Calculations on an O atom (bonded to 1 In, 1 Ga and 2 Zn; 3.49 Å from the defect) at interstitial H (charge -1; as a hydroxyl; nearest metals Ga at 2.5 Å, In at 2.7 Å, Zn at 3.0 Å, In at 3.4 Å and In at 3.5 Å) in amorphous InGaZnO4 (cooled at 270 K/ps) with HSE06 on r²SCAN geometries (remark: such values missed their lab check; a learned potential made the glass; it may ionize in a larger cell; metals trap two of the electrons, and in HSE06 such forms are almost never as stable as charge +1; the sign means little, as η is near 1) yield a ¹⁷O QCC (C_Q) of -3.55 MHz.

With rev-vdW-DF2, we obtain for B adlayer on the Mo(111) surface (1.2 nm² cell) (remark: lies above a mixture of thinner and denser layers in rev-vdW-DF2) a work function Φ at 3.3 nm⁻² of 4.57 eV, an average net Bader charge on each adsorbate at 3.3 nm^-2 of -0.61 e, a work function Φ at 4.2 nm⁻² of 4.64 eV, an average net Bader charge on each adsorbate at 4.2 nm^-2 of -0.59 e, a work function Φ at 5.8 nm⁻² of 4.80 eV and an average net Bader charge on each adsorbate at 5.8 nm^-2 of -0.59 e.

Calculations on inward diffusion of H at the Pt(111) surface (the most weakly bound atom of an adsorbed layer of 14.8 H atoms/nm² (7 per cell), with the others left on the surface, from its most stable site up to 2.15 Å deep to that 2.15 to 4.3 Å deep) with BEEF-vdW on rescaled rev-vdW-DF2 geometries (remark: not checked against measurements) yield an overall energy barrier without zero-point correction of 0.17 eV.

With HSE06 (relaxed in HSE06) + transition-state theory with r²SCAN prefactors, we obtain for O-vacancy defect in a-In-Ga-Zn-O of metal composition In:Ga:Zn = 2:1:3 (atomic) (162-atom sample no. 5) (remark: a learned potential made the glass; not checked against measurements) a log10 diffusion coefficient (cm²/s) of the defect with charge +2 at T = 100 °C of -21.3, a log10 diffusion coefficient (cm²/s) of the defect with charge +2 at T = 200 °C of -17.3, a log10 diffusion coefficient (cm²/s) of the defect with charge +2 at T = 300 °C of -14.6 and a log10 diffusion coefficient (cm²/s) of the defect with charge +2 at T = 400 °C of -12.7.

With transition-state theory on r²SCAN+rVV10, we obtain for the reaction [C4H6O2]H* + RuO4 → [C4H6O2]ORuO2(OH)* at a full inhibitor layer of butanoic acid (bound by nPrCOOH + OH* → C4H7O2* + H2O; 3.4 per nm²), less one molecule per cell, on OH-terminated amorphous SiO<sub>2</sub> (4.1 OH nm⁻²) (1.45 nm² cell, gas at 10 Pa) (remark: not checked against measurements; one patch of a glass that a learned potential made; the slab has a lower form; with estimated vibrations) a common logarithm of the net per-site reaction rate in s⁻¹ at 150 °C, competition from other reactions ignored of -6.2, a common logarithm of the net per-site reaction rate in s⁻¹ at 250 °C, competition from other reactions ignored of -4.9 and a common logarithm of the net per-site reaction rate in s⁻¹ at 350 °C, competition from other reactions ignored of -4.2.

Calculations on the reaction H<sub>2</sub>O + Ge(OH)<sub>3</sub>(NH<sub>2</sub>) → NH<sub>3</sub> + Ge(OH)<sub>4</sub> in aqueous solution (undissociated molecules at 1 mol/L in pure water, no explicit solvent) with ωB97M-V/C-PCM//B3LYP-D4 (remark: checked against only a few measurements) yield a reaction free energy at 25 °C of -26.4 kJ mol⁻¹.

With LDA, we obtain for t-phase HfO<sub>2</sub> (space group P42/nmc) with 6.25 cation% Ce (clamped to the polar phase's (111) plane at -2% biaxial strain, in its own lowest orientation, one quasi-random Hf30Ce2O64 cell) (remark: the same calculation in r2SCAN+rVV10 missed its lab check; the tetragonal cell is distorted, and is tetragonal only on average) an energy relative to the polar orthorhombic Pca2_1 film of 23.3 meV per formula unit.

With PBEsol + Landauer transport, we obtain for the Σ11 (113) twin boundary in B20 CoSi (remark: the same calculation in r2SCAN missed its lab check on pure metals' clean boundaries; sensitive to the cell, as the crystal has few channels; its magnetic state is unsure) a specific resistance of the spin-up channel of 67.1 fΩ m² and a specific resistance for spin-down electrons of 67.1 fΩ m².

With HSE06+rVV10 on r²SCAN+rVV10 geometries, we obtain for one Y atom on suspended single-layer 1H-WS<sub>2</sub> with two adjacent S2 double vacancies, each an empty column (where it lands, in a periodic sheet of 77 atoms) an absolute HOMO level on the vacuum scale, atom side of -4.90 eV and an absolute LUMO level on the vacuum scale, atom side of -4.11 eV.

With transition-state theory on RPBE//r²SCAN+rVV10, we obtain for the reaction Sb(CH3)3(g) → Sb(CH3)2* + CH3* (dissociative adsorption; Sb(CH3)2 goes to the In atom and CH3 to the P atom) at the two atoms of one dimer (bare In and bare P) on clean InP(001)-2×4 with mixed dimers (2.77 nm² cell) (remark: r2SCAN+rVV10 missed its lab check on barriers) a log10 of the number of barrier crossings per second per free site from the gas at 1 Torr, 400 °C of -14.5, a log10 of the number of barrier crossings per second per free site from the gas at 1 Torr, 550 °C of -11.5, a log10 of the number of barrier crossings per second per free site from the gas at 1 Torr, 700 °C of -9.4 and a lg(k/s⁻¹), adsorbed state → TS, at 400 °C of -4.3.

Calculations on gaseous Mo(PhEt)(CO)3 (name: tricarbonyl(ethylbenzene)molybdenum) with binary-encounter-Bethe (BEB) theory on Hartree-Fock orbitals with an ωB97M-V threshold (remark: not checked against measurements; Hartree-Fock's electronic state may differ from DFT's) yield a 8 eV total electron ionisation (EI) cross-section of 0.382 Å², a 10 eV total electron ionisation (EI) cross-section of 1.69 Å², a 12 eV total electron ionisation (EI) cross-section of 3.00 Å², a 15 eV total electron ionisation (EI) cross-section of 5.22 Å², a 20 eV total electron ionisation (EI) cross-section of 10.6 Å² and a 30 eV total electron ionisation (EI) cross-section of 19.8 Å².

Calculations on the H<sub>3</sub>O⁺-promoted hydrolysis of the Si–N bond of the Si3N4 model cluster Si(NHSiH<sub>3</sub>)<sub>2</sub>(NH<sub>2</sub>)-NH<sub>2</sub> in water (3 further explicit waters, etchant at 1 mol/L, associative path) with r²SCAN-D4/SMD//B3LYP-D4 (remark: this method missed its lab check) yield a G(reactant complex) − G(separated reactants) at 25 °C of -18.6 kJ mol⁻¹, a ΔG(INT1, adduct) at 25 °C relative to separated reactants of -14.6 kJ mol⁻¹, a relative free energy at 25 °C of the adduct formed as the second intermediate, with the sum of the isolated reactants set to zero of -14.6 kJ mol⁻¹, a relative free energy of TS3 (2 H transfers, 25 °C, isolated reactants = 0) of -16.1 kJ mol⁻¹, a Gibbs energy ΔG at 25 °C of the third intermediate (an adduct) referenced to infinitely separated reactants of -58.8 kJ mol⁻¹ and a Gibbs free energy of the fourth transition state (Si-N bond cleavage) relative to the separated reactants at 25 °C of -43.0 kJ mol⁻¹.

With r²SCAN+rVV10, we obtain for the reaction P=O + HF → P(F)-OH of one molecule with one P=O bond in P-doped amorphous SiO2 (PSG) with eight Si atoms for every P atom (simulation cell Si<sub>32</sub>P<sub>4</sub>O<sub>74</sub>) (at one 1.45 Å bond picked as typical, with the attacked P bonded to O at 1.45, O at 1.57, O at 1.57 and O at 1.58 Å, and the double bond's O to 1 P) (remark: the glass is a bond-switching model) a calculated E<sub>g</sub> (Γ point, unreacted cell without the molecule) of 5.94 eV, a calculated zone-center band gap of the supercell with the intact molecule next to the reaction site of 5.92 eV, a calculated Γ-point band gap of the cell at the transition state of 5.87 eV and a calculated band gap E<sub>g</sub> of the simulation cell (Γ point, product) of 5.92 eV.

With r2SCAN, we obtain for ZrO<sub>2</sub>:Ti (Pca2₁, Ti on 9.38% of cation sites) (stress-free, one quasi-random Zr29Ti3O64 cell, single domain, axis 1 the long one and 3 along the polarization as counted from fluorite) (remark: not checked against measurements) an e33 of -1.96 C m⁻², an e31 of -3.18 C m⁻², an e32 of -2.42 C m⁻², an e15 of -0.54 C m⁻² and an e24 of 0.74 C m⁻².

With HSE06 ΔSCF on r²SCAN+rVV10 geometries, we obtain for an O atom (in C3H7O; bonded to C, and to Si of the surface) of reacted acetone (turned into C3H7O (with H from the slab, on Si)) on Si(100)-(2×1) with two H atoms per dimer, one at each end (coverage 0.85 per nm²) (remark: not checked against measurements; other products may be lower) a core-level O 1s binding-energy shift (relative to O bonded to C in gaseous acetone) of -1.78 eV.

Calculations on an O atom (neighbours Ga at 1.83 Å (which has 3 O), Zn at 1.93 Å (4 O), Zn at 1.99 Å (5 O); 2.6 Å from the defect) at an O vacancy holding one H (charge -1; as H on metal; the missing O was bonded to 2 In and 1 Ga; nearest metals In at 1.9 Å, Ga at 2.1 Å, In at 2.3 Å, Zn at 2.7 Å and Zn at 3.2 Å) in amorphous In-Ga-Zn oxide (In:Ga:Zn = 2:1:1) with LAK ΔSCF on r²SCAN geometries (remark: not checked against measurements; a learned potential made the glass; it may ionize in a larger cell; metals trap two of the electrons, and in HSE06 such forms are almost never as stable as charge +1; without the cell's charged background, about 0.2 eV higher per unit of positive charge) yield an O 1s core-level shift (CLS) from the mean O binding energy in the pristine film of -0.25 eV.

Calculations on a C atom (bonded to 2 H, C and Ru) of gaseous dicarbonyl(cyclopentadienyl)(ethyl)ruthenium (RuCpEt(CO)2) (isolated molecule) with r²SCAN ΔSCF on r²SCAN+rVV10 geometries (remark: its lab check passed, but lacked some of these elements) yield an E<sub>B</sub>(C 1s) (E<sub>vac</sub> = 0, calibrated to one experimental line) of 289.43 eV, a C 1s XPS peak shift in binding energy, referenced to C with 4 bonded H neighbours in CH<sub>4</sub> vapour of -1.41 eV, a C 1s BE shift, initial-state part (reference: C bonded to 4 H in gas-phase CH<sub>4</sub>) of 0.45 eV and a final-state effect on the C 1s core-electron binding energy shift from C bonded to 4 H in gaseous CH<sub>4</sub> of -1.86 eV.

Calculations on atomic H adsorbed on Ru(0001) precovered with 15.7 Si per nm² (1.59 nm² cell) with rev-vdW-DF2 (remark: the search may have missed a lower arrangement of the layer) yield a nearest-neighbour H_ads–Si_surf distance of 1.50 Å.

Calculations on the reaction 3 Al(CH3CH(CH2)CH3)3(g) + Sc(N(CH3)2)3(g) → Al3Sc(s) + 9/2 CH3CH(CH3)CH3(g) + 9/2 CH3C(CH2)CH3(g) + 3 CH3NCH2(g) + 3/2 H2(g) with optB88-vdW//rev-vdW-DF2 (remark: this method missed its lab check, putting depositions too far uphill) yield an electronic reaction energy ΔE<sub>r</sub> of 3.19 eV, a free energy change of the reaction at 200 °C, 1 bar of each gas of -4.07 eV, a free energy change of the reaction at 300 °C, 1 bar of each gas of -5.43 eV and a free energy change of the reaction at 400 °C, 1 bar of each gas of -6.78 eV.

Calculations on an O atom (bonded to 1 In and 3 Zn at 1.91 to 2.25 Å) in a-InGaZnO (In:Ga:Zn = 1:1:4) (defect-free, quenched sample 2) with r²SCAN with semicore states (remark: such values missed their lab check; a learned potential made the glass; the sign means little, as η is near 1) yield a ¹⁷O QCC (C_Q) of 0.84 MHz.

Calculations on an O atom (neighbours Ga at 1.82 Å (which has 4 O), In at 2.08 Å (5 O), In at 2.13 Å (5 O); 2.39 Å from the defect) at an O vacancy (charge +2; the missing O was bonded to 4 In; nearest metals In at 2.4 Å, In at 2.5 Å, In at 2.6 Å, In at 3.1 Å and In at 3.2 Å) in amorphous In-Ga oxide (In:Ga = 3:1) with r²SCAN ΔSCF (remark: not checked against measurements; a learned potential made the glass; includes a lasting rearrangement of the glass; without the cell's charged background, about 0.2 eV higher per unit of positive charge) yield an O 1s core-level shift (CLS) from the mean O binding energy in the pristine film of 0.34 eV.

With ωB97X-D3(BJ), we obtain for gaseous WOCl4(NHMe2)⁺ (doublet, in loosely held pieces, cation of: tetrachloro(dimethylamine)oxotungsten) a Hirshfeld spin population ρ<sub>spin</sub> of each Cl of 0.00.

Calculations on gadolinium-doped tetragonal Hf<sub>0.5</sub>Zr<sub>0.5</sub>O<sub>2</sub> (space group P42/nmc) with Gd on 12.5% of its cation sites and compensating vacancies on 3.12% of its O sites (clamped to the polar phase's (001) plane at -2% biaxial strain, in its own lowest orientation, one quasi-random Hf14Zr14Gd4O62 cell) with r²SCAN+rVV10 (remark: the tetragonal cell is distorted, and is tetragonal only on average; nearer to cubic than to tetragonal) yield a density of 8.379 g/cm^3 and an effective IR-active phonon frequency of 272 1/cm.

With HSE06, we obtain for O-vacancy defect near the interface of an amorphous HfO<sub>2</sub> film on amorphous InGa<sub>3</sub>Zn<sub>2</sub>O<sub>8</sub> (1.7 Å into the amorphous InGa3Zn2O8 from interface 2, at a site bonded to 2 Ga + 1 In + 1 Zn) (remark: one site in one model; one charge is only metastable; the glass itself may hold the carrier; a nearby site is lower; a lower state of another sort isn't counted; includes a wider rearrangement of the stack; not converged with the cell's size; a lower structure may be missing; this method missed its lab check) a (+2/0) charge transition level above the VBM of amorphous InGa<sub>3</sub>Zn<sub>2</sub>O<sub>8</sub> of 2.90 eV, an E<sub>c</sub> − E(+2/0), amorphous InGa<sub>3</sub>Zn<sub>2</sub>O<sub>8</sub> of -0.04 eV, a (+2/0) charge transition level above the VBM of amorphous HfO<sub>2</sub> of 2.79 eV and an E<sub>c</sub> − E(+2/0), amorphous HfO<sub>2</sub> of 2.77 eV.

With ωB97X-D3(BJ), we obtain for gaseous RhMeF2 (name: difluoro(methyl)rhodium) a Hirshfeld charge q(Rh) of 0.61 e, a Hirshfeld charge of the methyl ligand of 0.00 e, a per-atom F Hirshfeld charge of -0.30 e, a net Hirshfeld spin population at the Rh site of 1.67, a Hirshfeld spin population of the methyl group of -0.02 and a Hirshfeld spin population ρ<sub>spin</sub> of each F of 0.18.

With DD-RSH-CAM, we obtain for Ti on Li's site in ferroelectric LiNbO3 (R3c) (remark: less sure for a partly filled d or f shell; this method missed its lab check) a (2+/3+) defect level above the top of the valence band of 4.21 eV and a (2+/3+) defect level below the bottom of the conduction band of 2.08 eV.

Calculations on the gas-phase reaction CaF2 → CaF + F with PBE0-D3(BJ) (remark: not checked against measurements) yield a bond strength as the dissociation enthalpy at T = 298 K of 568.5 kJ mol⁻¹ and an entropy of reaction at 298 K and 1 bar of 114 J/(mol K).

Calculations on an isolated system of one neutral aluminum atom and one neutral gold atom (lowest electronic state found, relative to the separate atoms) with scalar-relativistic LDA (remark: not checked against measurements) yield an interaction energy at a separation of 0.6 Å of 827.9 eV, an interaction energy at a separation of 0.7 Å of 490.0 eV, an interaction energy at a separation of 0.8 Å of 302.8 eV, an interaction energy at a separation of 0.9 Å of 191.2 eV, an interaction energy at a separation of 1 Å of 120.4 eV and an interaction energy at a separation of 1.1 Å of 75.37 eV.

Calculations on the gas-phase dissociative electron attachment e⁻ + InMe2(CF3) → InMe2⁻ + CF3 with r²SCAN-D4//ωB97X-D3(BJ) (remark: not checked against measurements) yield a thermodynamic threshold energy at 0 K of 1.37 eV.

Calculations on a single Ir adatom on free-standing pristine graphene under 4% biaxial tensile strain with r²SCAN+rVV10 (remark: not checked against measurements) yield a permeation barrier across the sheet, referenced to the landing site of 4.76 eV.

Calculations on m-phase HfO<sub>2</sub> (P21/c) containing silicon at 6.25% and cerium at 6.25% of all cations (stress-free, one quasi-random Hf28Si2Ce2O64 cell) with PBEsol (remark: not checked against measurements) yield a shortest lattice parameter of the pseudocubic cell of 5.115 Å, an intermediate pseudocubic lattice parameter of 5.133 Å and a longest edge of the pseudocubic cell of 5.349 Å.

With r2SCAN, we obtain for w-Al<sub>0.67</sub>Sc<sub>0.33</sub>N with Mg at 18.8% of the metal sites and charge-balancing vacancies at 6.25% of the N sites (stress-free, one quasi-random Al23Sc16Mg9N45 cell) (remark: the same calculation in r2SCAN+rVV10 missed its lab check) a high-frequency dielectric constant perpendicular to the c axis of 4.96 and an ε<sub>∞</sub> parallel to c of 5.27.